Computed values

tetragonal Ga2CoRh4Mg [P4/mmm] | v2-sregTM | net magnetization 0.33 μB per atom